Calculations on Pt on C's site in 4H-SiC (space group P63mc) (4H polytype, quasi-cubic (k) C site, charge +2) with r2SCAN yield a displacement of Pt from the lattice site of 0.38 Å.